Computed values

* CaAgP (space group P-62m, hexagonal): r2SCAN meta-GGA magnetization M 0.00 Bohr magnetons per atom
* η-Hf₃N₂(01-15): r2SCAN+rVV10 work function φ 3.36 eV
* Bi₂Sb₂Te₃Se₃ (space group R3m, rhombohedral): r2SCAN+D4 shear modulus G 19 GPa, Young's modulus 46 GPa
* Ti3Al7 (space group C2/m), (510) surface: r2SCAN meta-GGA (remark: on (510), next to Ti) r2SCAN H₂* dissociation barrier 0.09 eV